formula, space group, method, result
Sc2Ni3Rh intermetallic, R-3m, r²SCAN, ε2 at 3 eV excluding the intraband (Drude) term 12; ε2 at 5 eV excluding the intraband (Drude) term 8.1
HfV4W intermetallic, F-43m, r²SCAN, ε2 at 3 eV excluding the intraband (Drude) term 17; ε2 at 5 eV excluding the intraband (Drude) term 11
La2PdAl3 intermetallic, R-3m, r²SCAN, ε2 at 3 eV excluding the intraband (Drude) term 10; ε2 at 5 eV excluding the intraband (Drude) term 8.0
MgPd2Zn2 intermetallic, P4/mbm, r²SCAN, ε2 at 3 eV excluding the intraband (Drude) term 7.8; ε2 at 5 eV excluding the intraband (Drude) term 5.4
K3Pd3P2 (potassium palladium phosphide), R-3m, r²SCAN, ε2 at 0.5 eV excluding the intraband (Drude) term 26; ε2 at 0.75 eV excluding the intraband (Drude) term 20; ε2 at 1 eV excluding the intraband (Drude) term 12; ε2 at 1.25 eV excluding the intraband (Drude) term 9.8; ε2 at 1.5 eV excluding the intraband (Drude) term 8.8; ε2 at 2 eV excluding the intraband (Drude) term 3.9
LuCu2Si2 (lutetium copper silicide), I4/mmm, r²SCAN, ε2 at 3 eV excluding the intraband (Drude) term 16; ε2 at 5 eV excluding the intraband (Drude) term 10
NbW4Ir5, P4/mmm, r²SCAN, ε2 at 0.5 eV excluding the intraband (Drude) term 27; ε2 at 0.75 eV excluding the intraband (Drude) term 19; ε2 at 1 eV excluding the intraband (Drude) term 18; ε2 at 1.25 eV excluding the intraband (Drude) term 21; ε2 at 1.5 eV excluding the intraband (Drude) term 24; ε2 at 2 eV excluding the intraband (Drude) term 30
CaPt2As2 (calcium platinum arsenide), P4/nmm, r²SCAN, ε2 at 0.5 eV excluding the intraband (Drude) term 60; ε2 at 0.75 eV excluding the intraband (Drude) term 37; ε2 at 1 eV excluding the intraband (Drude) term 28; ε2 at 1.25 eV excluding the intraband (Drude) term 28; ε2 at 1.5 eV excluding the intraband (Drude) term 24; ε2 at 2 eV excluding the intraband (Drude) term 9.8